According to DFT (PBE), the Rh-Cu compound RhCu in P63/mmc, no. 194 has a volume of 13.3 Å³/atom. According to DFT (PBEsol), B2 PdAl in Pm-3m, no. 221 has a ρ_calc of 7.832 g/cm³, an average nearest-neighbor distance of 2.639 Å, a unit-cell parameter a of 3.047 Å and a ⟨d⟩ from the Pd site to its 8 NNs of 2.639 Å. Measurements on it find a density of 7.812 g/cm³ (cubic, phase stable above 1128 K, X-ray) and a = 3.036 Å (β). According to DFT (PBEsol), the tungsten molybdenum nitride WMo2N3 in P63/mmc, no. 194 ((0001) biaxial strain, ε∥ = -2.4%, ε⊥ = 0) has an average nearest-neighbor distance of 2.131 Å, a minimum first-shell coordination distance d_min of W of 2.135 Å and a longest center-to-vertex distance in the W coordination polyhedron of 2.135 Å. According to optB88-vdW, lithium antimony hexafluoride in R-3, no. 148 has a volume of 11.9 Å³/atom.